Computed values

| compound | system | functional | remark | result |
|---|---|---|---|---|
| fluorinated anatase TiO₂(101), with 10.3 F per nm² | reaction TiCl3* + F* + SiCl4(g) → TiCl4* + SiFCl3(g) at a top Ti atom (originally bonded to 4 O and 2 F), 1.16 nm² cell | HSE06-D3(BJ)//r2SCAN+rVV10 | not checked against measurements; a state may be metastable | reaction energy of ligand uptake -0.29 eV |
| gas-phase ligand exchange Ir(EtCp)(chd) + Al(CH3)3 → Ir(CH3)(chd) + Al(EtCp)(CH3)2 | chd: 1,3-cyclohexadiene | transition-state theory with Eckart tunneling on ωB97M-V//ωB97X-D3(BJ) | not checked against measurements; in ωB97M-V at 300 °C it's limited by the products' separation, so only an upper bound | log10 of the fraction of collisions leading to reaction at 100 °C (high-pressure limit) -25.1; log10 of the fraction of collisions leading to reaction at 200 °C (high-pressure limit) -19.5; log10 of the fraction of collisions leading to reaction at 300 °C (high-pressure limit) -16.1; log10 of the fraction of collisions leading to reaction at 400 °C (high-pressure limit) -14.4 |